NaFeAlH₆ in P312, -1.5% biaxial strain parallel to (0001); TASK; CBM effective mass: 1.13 mₑ
Mg2PbH6 in P-31m; PBEsol; CBM effective mass: 0.29 mₑ
NaGaPH in P6₃mc; PBEsol; CBM effective mass: 0.32 mₑ
2H-tungsten(IV) sulfide in P6₃/mmc, applied [112̄0]–[11̄00] shear of +1.2%; r²SCAN+D3(BJ) (remark: doubtful); CBM effective mass: 0.54 mₑ